DFT results

Q: What does r²SCAN give for LiAgF$_{2}$ in R$\bar{3}$m?
A: The total magnetic moment per atom is 0.00 μB per atom.

Task: estimate the r²SCAN result for V$_{16}$SbSe$_{15}$ in Cm.
Answer: total magnetic moment per atom 0.00 μB per atom

Q: What does r2SCAN+rVV10 give for BaGaAlTe4 in P4/nbm?
A: The total magnetic moment per atom is 0.00 μB per atom.

Q: What does r²SCAN give for CaAu$_{2}$Cd$_{5}$ in Immm?
A: The total magnetic moment per atom is 0.00 μB per atom.

Q: What does r2SCAN+rVV10 give for Sr$_{3}$P$_{4}$ in Fdd2?
A: The total magnetic moment per atom is 0.00 μB per atom.

Q: What does r²SCAN give for RaSr$_{7}$Ta$_{32}$O$_{88}$ in P312?
A: The total magnetic moment per atom is 0.00 μB per atom.

Q: What does r2SCAN+rVV10 give for Li$_{3}$Ni$_{4}$SbO$_{8}$ in C2/m?
A: The total magnetic moment per atom is 0.25 μB per atom.

Q: What does r²SCAN give for alpha-Cd$_{3}$P$_{2}$?
A: The total magnetic moment per atom is 0.00 μB per atom.

Task: estimate the r2SCAN+rVV10 result for LiNi$_{2}$Cu$_{3}$ in P4mm (remark: the magnetic order is undecided).
Answer: total magnetic moment per atom 0.19 μB per atom

Task: estimate the HSEsol result for ordered Mg$_{0.125}$Cd$_{0.875}$AlSbTe in P1.
Answer: total magnetic moment per atom 0.00 μB per atom

Q: What does r²SCAN give for Yb$_{3}$Al$_{5}$O$_{12}$ garnet (remark: the magnetic order is undecided)?
A: The total magnetic moment per atom is 0.00 μB per atom.

Task: estimate the r²SCAN result for Ca$_{2}$NiCoN$_{2}$ in Pmmm.
Answer: total magnetic moment per atom 0.00 μB per atom

Q: What does r²SCAN give for Pb3TiO5 in Pnma?
A: The total magnetic moment per atom is 0.00 μB per atom.

Task: estimate the r²SCAN result for KLaTe$_{4}$ in P4/nbm.
Answer: total magnetic moment per atom 0.00 μB per atom

Q: What does r²SCAN give for TiVAl$_{2}$ in P4/mmm?
A: The total magnetic moment per atom is 0.00 μB per atom.

Q: What does r²SCAN give for Ba$_{3}$LaO$_{4}$ in C2/m?
A: The total magnetic moment per atom is 0.00 μB per atom.

Q: What does r²SCAN give for hexagonal intermetallic TmFe6Sn6 in P6/mmm (remark: 4f moments left out)?
A: The total magnetic moment per atom is 0.00 μB per atom.

Q: What does r2SCANh give for Lu8Bi7TeO32 in C2?
A: The total magnetic moment per atom is 0.00 μB per atom.

Q: What does r²SCAN give for ordered Ni$_{3}$Sn$_{0.5}$Si$_{0.5}$ in P4/mmm (remark: the magnetic order is undecided)?
A: The total magnetic moment per atom is 0.04 μB per atom.

Task: estimate the r2SCANh result for NaCuSe in P4/nmm.
Answer: total magnetic moment per atom 0.00 μB per atom

Q: What does r2SCAN+rVV10 give for cuprite (Cu$_{2}$O)?
A: The total magnetic moment per atom is 0.00 μB per atom.

Q: What does r²SCAN give for RhNb$_{8}$Mo$_{3}$O$_{32}$ in P1 (remark: the magnetic order is undecided)?
A: The total magnetic moment per atom is 0.07 μB per atom.

Task: estimate the HSE06+D3 result for GaPSe$_{2}$S$_{2}$ in C2.
Answer: total magnetic moment per atom 0.00 μB per atom

Task: estimate the HSE result for Li$_{5}$GaGe$_{2}$O$_{8}$ in Cc.
Answer: total magnetic moment per atom 0.00 μB per atom